Calculated properties

| compound | case | method | remark | molecular adsorption energy (negative if bound) [eV] |
|---|---|---|---|---|
| amorphous SiO2 with 4.1 OH per nm² | H2O adsorbed on a full inhibitor layer of HCOOH (bound by HCOOH + OH* → CHO2* + H2O; 4.1 per nm²), 1.45 nm² cell | ωB97M-V//r2SCAN+rVV10 | r2SCAN+rVV10 missed its lab check on layers' densities and losses; one patch of a glass that a learned potential made; the reference surface relaxed to a lower form; the slab has a lower form | -0.54 |